{"formula": "SrAg2SiO3Se", "sg": "P1", "xc": "MACE-MPA-0+D3(BJ) (machine-learned potential)", "volume [Å³ per atom]": 17.2}
{"formula": "Be4Zn2Se5Te", "sg": "P3m1", "xc": "PET-OMAD-S (machine-learned potential)", "volume [Å³ per atom]": 19.6}